Simulation summary

BaCaLa (100) surface in P4/nmm, tetragonal, thickness t = 7.8 Å by HSE => theoretical band gap E_g 0.00 eV
MgZnSe2 (010) surface in Pmc21, orthorhombic, thickness t = 7.1 Å by GGA-PBEsol => theoretical band gap E_g 2.40 eV
Au3In (001) surface in Pmmn, orthorhombic, thickness t = 15.4 Å by r²SCAN+SOC => theoretical band gap E_g 0.00 eV
SrLa2Sn2 (100) surface in P4/mbm, tetragonal, thickness t = 4.5 Å by HISS => theoretical band gap E_g 0.00 eV
LaAuAs, (11-20)-oriented film, slab thickness of about 9 Å, indexed in the ordered cell, Au atoms nearest the surface replaced with Ni by WC => theoretical band gap E_g 0.00 eV
InGaV2O8 in P2, monoclinic by HSE => theoretical band gap E_g 3.05 eV
Ca5ZnIn4 (110) surface in P4/mmm, tetragonal, thickness t = 8.0 Å by r²SCAN+SOC => theoretical band gap E_g 0.00 eV
NbCu2, (110) film, about 10 Å thick ({100} on the underlying cubic axes), with Co for the outermost Cu by GGA-PBEsol => theoretical band gap E_g 0.00 eV
BaIr (11-20) surface in P63/mmc, hexagonal, thickness t = 10.5 Å by HSE => theoretical band gap E_g 0.00 eV
Mg8La, (110) film, about 14 Å thick ({100} on the underlying cubic axes), with In for the outermost Mg by HSE => theoretical band gap E_g 0.00 eV
MgCd2ZnSe4 (11-20) surface in P3m1, trigonal, thickness t = 10.5 Å by GGA-PBEsol => theoretical band gap E_g 1.73 eV
Ag2CdO4 in I41/a, tetragonal by HSE => theoretical band gap E_g 2.22 eV
Cs2RbGaF6 in Fm-3m, cubic by HISS => theoretical band gap E_g 9.49 eV
TiNb2C (10-10) surface in P63/mmc, hexagonal, thickness t = 8.0 Å by HSE => theoretical band gap E_g 0.00 eV
CdHgSSe (11-20) surface in P3m1, trigonal, thickness t = 8.5 Å by HSEsol => theoretical band gap E_g 2.02 eV
MoCo2 in P63/mmc, hexagonal by MS1 => theoretical band gap E_g 0.00 eV
CaLaCuGa (110) surface in F-43m, cubic, thickness t = 5.1 Å by HSE12s => theoretical band gap E_g 0.00 eV
Mg2La3Pt2AuIn (010) surface in Amm2, orthorhombic, thickness t = 13.2 Å by r²SCAN+SOC => theoretical band gap E_g 0.00 eV
ScIn2N3 in Immm by HSE => theoretical band gap E_g 1.81 eV
PdZn5 (110) surface in Amm2, orthorhombic, thickness t = 3.5 Å by GGA-PBEsol => theoretical band gap E_g 0.00 eV
BaCa3Co2Na2N2 in Fmmm, orthorhombic by AM05 => theoretical band gap E_g 0.00 eV
CdAs2 in P41212 by r²SCAN => theoretical band gap E_g 1.10 eV [expt.: CdAs2 (I4122): band gap = 1.0 eV (approximate value, crystalline)]
VSe2 in P-6m2, hexagonal, isolated sheet, thickness 1 layer by LDA => theoretical band gap E_g 0.00 eV
Hf2SeTe3 in Pm, monoclinic, isolated sheet, thickness 1 layer by HISS (remark: doubtful) => theoretical band gap E_g 0.59 eV